Computed values

Ga$_5$InTe$_3$Se$_3$ (Cm), +1% biaxial strain in the (001) plane, other dimensions held | r2SCAN+D3(BJ) | mean distance to the closest neighbouring atom: 2.516 Å | d$_{min}$(Te–first shell): 2.637 Å | longest Te bond length in the first coordination shell: 2.826 Å
AlPt$_2$ (Pmma), -3% biaxial strain in the (100) plane, other dimensions held | r2SCAN | mean distance to the closest neighbouring atom: 2.556 Å | d$_{min}$(Al–first shell): 2.464 Å | longest Al bond length in the first coordination shell: 2.949 Å